Calculated properties

ordered In0.4Al0.6P0.8As0.2 (space group R3m), (11-20) slab, 4.0 Å thick
functional: LDA
CBM depth below vacuum: 3.75 eV

ordered Si0.5Ge1.5N2O (space group P1), neutral antisite Si on the Ge sublattice (SiGe) (site 1 of 3), 30-atom supercell
functional: PBE
calculated widest band gap in the vicinity of the Fermi level: 3.200 eV
calculated energy gap between occupied and unoccupied states: 3.200 eV